Calculated properties

diamond cubic silicon (Fd$\bar{3}$m), ($\mathrm{V_{Si}}$ + $\mathrm{H_{i}}$) complex, charge 0, spin 1/2, about Cs symmetry, nucleus: Si with 4 Si at 2.34 to 2.38 Å, 5.95 Å from the atom with the most spin, mean of 2 alike / r²SCAN on HSE06 geometries / Voronoi spin population of the atom: 0.022 electrons
4H-SiC (P63mc), Co on Si's site, 4H polytype, charge -2, spin 3/2, on the hexagonal site of Si, about C3v symmetry, nucleus: Co with 4 C at 2.02 to 2.03 Å, part of the defect and with the most spin / DD-PBE0 on HSE06 geometries / Voronoi spin population of the atom: 2.359 electrons
β-Si3N4 (P63/m), Si on N's site next to interstitial O, charge 0, spin 1/2, on the N site with 3 Si at a mean 1.74 Å, about C1 symmetry, nucleus: Si with 4 N at 1.72 to 1.82 Å, 3.0 Å from the atom with the most spin / HSE06 (remark: this charge is never the stable one) / Voronoi spin population of the atom: 0.009 electrons / s-orbital spin population in the atom's PAW sphere: 0.002 electrons / spin-up minus spin-down p occupation in the atom's PAW sphere: 0.001 electrons / d contribution to the site's PAW-sphere spin magnetisation: 0.001 electrons
sapphire (aluminium oxide), ($\mathrm{Ge_{Al}}$ + $\mathrm{V_{O}}$) complex, charge -2, spin 1/2, about C1 symmetry, nucleus: Ge with 2 O at 2.13 to 2.41 Å and 2 Al at 2.34 to 2.36 Å, part of the defect and with the most spin / PBEsol on HSE06 geometries / Voronoi spin population of the atom: 0.474 electrons
diamond-cubic germanium, $\mathrm{Ge_{i}}$, at the measured lattice, charge +1, spin 1/2, about Cs symmetry, nucleus: Ge with 5 Ge at 2.41 to 2.82 Å, 5.13 Å from the atom with the most spin / DD-PBE0 on HSE06 geometries (remark: this charge is never the stable one) / Voronoi spin population of the atom: 0.042 electrons
monoclinic hafnium dioxide, $\mathrm{Mo_{i}}$, charge +2, spin 1, about Ci symmetry, nucleus: Hf with 7 O at 2.03 to 2.23 Å, 3.83 Å from the atom with the most spin, mean of 2 alike / DD-PBE0 on HSE06 geometries (remark: the ground state is unsure) / Voronoi spin population of the atom: 0.005 electrons
alpha-quartz SiO2 (P3221), Re on Si's site, charge -1, spin 2, about C2 symmetry, nucleus: Si with 4 O at 1.58 to 1.63 Å, 3.18 Å from the atom with the most spin, mean of 2 alike / HSE06 (remark: the ground state is unsure) / Voronoi spin population of the atom: 0.010 electrons / s-orbital spin population in the atom's PAW sphere: 0.003 electrons / spin-up minus spin-down p occupation in the atom's PAW sphere: 0.004 electrons / d contribution to the site's PAW-sphere spin magnetisation: 0.004 electrons
bixbyite In2O3 (Ia-3), F on O's site next to interstitial F, charge +1, spin 1/2, about C1 symmetry, nucleus: F with 3 In at 2.16 to 2.31 Å, 1 O at 2.39 Å and 1 F at 2.41 Å, part of the defect, 2.39 Å from the atom with the most spin / HSE06 / Voronoi spin population of the atom: 0.030 electrons / spin-up minus spin-down p occupation in the atom's PAW sphere: 0.031 electrons